Calculated properties

formula, system, theory, remark, result
"amorphous mixed oxide of indium, gallium and zinc in the atomic proportions 2:3:1", "O atom (neighbours Ga at 1.87 Å (which has 4 O), Zn at 1.93 Å (4 O), Zn at 1.95 Å (4 O), In at 2.41 Å (5 O); 2.82 Å from the defect) at an O vacancy (charge +1; the missing O was bonded to 2 In, 1 Ga and 1 Zn; nearest metals In at 1.9 Å, Zn at 2.2 Å, In at 2.4 Å, Ga at 2.6 Å and Ga at 3.7 Å)", LAK on r2SCAN geometries, a learned potential made the glass; it may ionize in a larger cell; this form is never the stable one in HSE06, atomic s spin population ρ_s in the PAW sphere 0.012 electrons; p spin population ρ_p inside the atom's PAW sphere 0.055 electrons
free-standing (011) slab of polar orthorhombic (Pca21) ZrO2 with 12 cation layers, "P ∥ c, 3 H2O(ads) per face and 1 H⁺ transferred (+ face → − face) per 38 Å² cell", r2SCAN+rVV10, not checked against measurements, mean QTAIM charge of the cations in cation plane 7 from the surface at the positive end of the polarization 2.68 e; mean QTAIM charge of the cations in cation plane 8 from the surface at the positive end of the polarization 2.68 e; mean QTAIM charge of the cations in cation plane 9 from the surface at the positive end of the polarization 2.68 e; mean QTAIM charge of the cations in cation plane 10 from the surface at the positive end of the polarization 2.68 e; mean QTAIM charge of the cations in cation plane 11 from the surface at the positive end of the polarization 2.68 e; mean QTAIM charge of the cations in cation plane 12 from the surface at the positive end of the polarization 2.67 e